BiIn2Al2AsSb2 [Fmm2] | TPSS (remark: doubtful: the gap is so narrow that the bands may be inverted) | mean electron effective mass: 0.02 m_e
VLa2AsO8 [I-4m2] | DFT-PBEsol | transverse speed of sound in a polycrystal: 2.694 km/s | elastic Debye temperature: 366.4 K